Calculations on SrIn [Fdd2] (r2SCAN structure, axes c < a < b) with r2SCAN with spin–orbit coupling (remark: its Fermi surface is small, so slight doping could change this greatly) yield a G/A (ballistic) across (001) of 0.0354 ×10¹⁵ S/m², a G/A (ballistic) across (100) of 0.0628 ×10¹⁵ S/m², a G/A (ballistic) across (010) of 0.0431 ×10¹⁵ S/m², a G/A (ballistic) across (110) of 0.0608 ×10¹⁵ S/m², a G/A (ballistic) across (101) of 0.0504 ×10¹⁵ S/m² and a G/A (ballistic) across (011) of 0.0366 ×10¹⁵ S/m².

With r2SCAN on HSE06 geometries, we obtain for substitutional Fe on the Al site (Fe_Al) in α-aluminum oxide [R-3c, no. 167] (charge -2, spin 3/2, about C3 symmetry, nucleus: Al with 6 O at 1.80 to 2.09 Å, 2.76 Å from the atom with the most spin, mean of 3 alike) (remark: the isotropic part lacks core polarization) a ²⁷Al Fermi contact coupling A_iso of -0.72 MHz and an axial part b of the aluminum-27 hyperfine interaction (A∥ = A_iso + 2b) of 0.89 MHz.